Computed values

[DFT (LDA)] CdBeSe2 in No. 115, F(i)× center, 32 atoms per supercell, pure elements as reference (remark: doubtful: it includes the strain energy of another functional's geometry): defect formation energy = -2.5 eV
[TM] ZnTe (zinc telluride) in No. 164, Te(Zn)× center, 36-atom host supercell, Zn-rich regime (remark: doubtful: it includes the strain energy of another functional's geometry): defect formation energy = 2.8 eV
[DFT-HSE06] Zn3AuSr2 in No. 69, V(Zn)× center (site 2 of 2), 36 atoms per supercell, pure elements as reference (remark: doubtful: it includes the strain energy of another functional's geometry): defect formation energy = 0.7 eV
[r2SCAN+rVV10] CoPd5As in P4/mmm, neutral Co vacancy, 28-atom cell, from the pure elements (remark: doubtful: it includes the strain energy of another functional's geometry): defect formation energy = 1.5 eV
[DFT-HSE06] SnZn4GeO8 in No. 12, V(O)× center (next to 1 Ge and 3 Zn), 28 atoms per supercell, pure elements as reference (remark: doubtful: it includes the strain energy of another functional's geometry): defect formation energy = 4.3 eV
[PET-OMat-S (machine-learned potential)] Fe2Gd in No. 227, V(Gd)× center, 24-atom host supercell, Fe-rich regime: defect formation energy = 1.7 eV
[DFT-r2SCAN] ScRh4Ga3 in R-3m, neutral Sc vacancy, 32-atom cell, from the pure elements: defect formation energy = 2.8 eV
[DFT-PBEsol] Cd5MgS6 in No. 146, Cd(i)× center, 24 atoms per supercell, pure elements as reference: defect formation energy = 2.4 eV
[DFT (LDA)] Nb5TiC3 in No. 146, V(Nb)× center (site 3 of 3), 36 atoms per supercell, pure elements as reference (remark: doubtful: it includes the strain energy of another functional's geometry): defect formation energy = 5.3 eV
[MACE-MPA-0 (machine-learned potential)] Zr2NiS4 in Cm, neutral Zr-on-Ni antisite, 35-atom cell, from the pure elements: defect formation energy = -0.2 eV
[AM05] ZrY5Sb6 in No. 12, V(Sb)× center (site 2 of 2), 36 atoms per supercell, pure elements as reference (remark: doubtful: it includes the strain energy of another functional's geometry): defect formation energy = 3.5 eV
[DFT-PBEsol] ZnRh2Hf in No. 123, V(Rh)× center, 32 atoms per supercell, pure elements as reference: defect formation energy = 2.9 eV